InGa₂BP₄ (Pm) by PET-OMAD-S (machine-learned potential) => arithmetic mean of the Voigt and Reuss shear moduli 47.42 GPa, E_VRH 120.2 GPa, enthalpy of mixing ΔH_mix from the Pmm2 end members Ga₃BP₄ and In₃BP₄ 20.52 meV/atom, Poisson's ratio ν_H in the Hill approximation 0.268, Vickers hardness (empirical model) 7.160 GPa, speed of sound (longitudinal, polycrystalline) 5.895 km/s
VIr8Ni2 (C2/m) by PET-OMat-S (machine-learned potential) => arithmetic mean of the Voigt and Reuss shear moduli 159.5 GPa, E_VRH 406.6 GPa, Poisson's ratio ν_H in the Hill approximation 0.275, speed of sound (longitudinal, polycrystalline) 5.242 km/s, S-wave velocity of the polycrystalline material 2.921 km/s, Debye temperature from elastic wave velocities 403.9 K
ordered CdAl₀.₅In₁.₅O₄ (R3̄m) by r2SCAN => arithmetic mean of the Voigt and Reuss shear moduli 54.24 GPa, E_VRH 145.6 GPa, enthalpy of mixing ΔH_mix from the Fd3̄m end members CdIn₂O₄ and CdAl₂O₄ 29.54 meV/atom, Poisson's ratio ν_H in the Hill approximation 0.342, speed of sound (longitudinal, polycrystalline) 5.843 km/s, S-wave velocity of the polycrystalline material 2.864 km/s
Ba₂NiF₆ (P3̄m1) by PBEsol => arithmetic mean of the Voigt and Reuss shear moduli 34.55 GPa, E_VRH 90.56 GPa, elastic stiffness coefficient c11 127.5 GPa, elastic stiffness coefficient c12 54.11 GPa, elastic stiffness coefficient c13 58.42 GPa, elastic stiffness coefficient c33 119.8 GPa
In₂S₂Se (R3̄m) by MACE-MPA-0+D3(BJ) (machine-learned potential) => arithmetic mean of the Voigt and Reuss shear moduli 24.70 GPa, E_VRH 63.36 GPa, elastic stiffness coefficient c11 112.0 GPa, elastic stiffness coefficient c12 45.87 GPa, elastic stiffness coefficient c13 24.03 GPa, elastic stiffness coefficient c33 57.75 GPa
Pb7S3Se4 (C2/m) by PET-OMAD-S (machine-learned potential) => arithmetic mean of the Voigt and Reuss shear moduli 23.20 GPa, E_VRH 60.18 GPa, Poisson's ratio ν_H in the Hill approximation 0.297, speed of sound (longitudinal, polycrystalline) 3.147 km/s, S-wave velocity of the polycrystalline material 1.692 km/s, Debye temperature from elastic wave velocities 186.9 K
KHI2 (I4/mcm) by PBEsol0 => arithmetic mean of the Voigt and Reuss shear moduli 5.93 GPa, E_VRH 15.06 GPa, elastic stiffness coefficient c11 23.01 GPa, elastic stiffness coefficient c12 11.67 GPa, elastic stiffness coefficient c13 5.73 GPa, elastic stiffness coefficient c33 13.03 GPa
ordered Ta₁.₅Nb₀.₅Au (Fmm2) by MACE-MPA-0 (machine-learned potential) (remark: doubtful: it relaxed to a cell whose proportions differ from the given one's by over 8%) => arithmetic mean of the Voigt and Reuss shear moduli 33.17 GPa, E_VRH 93.84 GPa, maximum phonon frequency at Γ (simulation cell) 196.5 cm^-1, enthalpy of mixing ΔH_mix from the I4/mcm end members Nb₂Au and Ta₂Au -11.08 meV/atom, Poisson's ratio ν_H in the Hill approximation 0.414, speed of sound (longitudinal, polycrystalline) 3.827 km/s
ZnCu (Fd3̄m) by SevenNet-0 (machine-learned potential) => arithmetic mean of the Voigt and Reuss shear moduli 16.04 GPa, E_VRH 45.82 GPa, elastic stiffness coefficient c11 117.5 GPa, elastic stiffness coefficient c12 100.1 GPa, elastic stiffness coefficient c44 24.16 GPa, Poisson's ratio ν_H in the Hill approximation 0.428 [lab value: ZnCu (Pm-3m): shear modulus 36.9 GPa (298 K, Hill average of single-crystal elastic constants, ultrasonic), Poisson's ratio 0.356 (298 K, adiabatic, Hill average of single-crystal elastic constants, ultrasonic); ZnCu (bcc): Young's modulus 98.067 GPa (polycrystal)]
BaSrMgIn (F4̄3m) by MACE-MPA-0 (machine-learned potential) => arithmetic mean of the Voigt and Reuss shear moduli 17.41 GPa, E_VRH 42.25 GPa, elastic stiffness coefficient c11 38.77 GPa, elastic stiffness coefficient c12 17.48 GPa, elastic stiffness coefficient c44 24.21 GPa, Poisson's ratio ν_H in the Hill approximation 0.213
Ti3MoGa2 (Cmmm) by PET-OMAD-S (machine-learned potential) => arithmetic mean of the Voigt and Reuss shear moduli 57.93 GPa, E_VRH 152.6 GPa, Poisson's ratio ν_H in the Hill approximation 0.317, speed of sound (longitudinal, polycrystalline) 5.605 km/s, S-wave velocity of the polycrystalline material 2.901 km/s, Debye temperature from elastic wave velocities 390.0 K
Fe₅Pd (P2/m) by EAM (force field) => arithmetic mean of the Voigt and Reuss shear moduli 73.79 GPa, E_VRH 194.3 GPa, Poisson's ratio ν_H in the Hill approximation 0.316, speed of sound (longitudinal, polycrystalline) 5.583 km/s, S-wave velocity of the polycrystalline material 2.894 km/s, Debye temperature from elastic wave velocities 419.9 K
AlNbO₄ (C2/c) by SevenNet-0 (machine-learned potential) => arithmetic mean of the Voigt and Reuss shear moduli 93.00 GPa, E_VRH 243.9 GPa, maximum phonon frequency at Γ (simulation cell) 722.9 cm^-1, Poisson's ratio ν_H in the Hill approximation 0.311, speed of sound (longitudinal, polycrystalline) 8.077 km/s, S-wave velocity of the polycrystalline material 4.228 km/s
Gd₆MoO₁₂ (R3̄) by PBEsol => arithmetic mean of the Voigt and Reuss shear moduli 65.07 GPa, E_VRH 170.3 GPa, elastic stiffness coefficient c11 233.7 GPa, elastic stiffness coefficient c12 119.6 GPa
Ga₂AlP₂Sb (Cm) by PBEsol => arithmetic mean of the Voigt and Reuss shear moduli 42.09 GPa, E_VRH 105.8 GPa, Poisson's ratio ν_H in the Hill approximation 0.257, Vickers hardness (empirical model) 6.356 GPa, speed of sound (longitudinal, polycrystalline) 5.491 km/s
Y₃Sc₇ (C2/m) by PET-MAD-S 1.6 (machine-learned potential) => arithmetic mean of the Voigt and Reuss shear moduli 19.06 GPa, E_VRH 50.06 GPa, Poisson's ratio ν_H in the Hill approximation 0.313, speed of sound (longitudinal, polycrystalline) 4.468 km/s, S-wave velocity of the polycrystalline material 2.331 km/s, Debye temperature from elastic wave velocities 257.2 K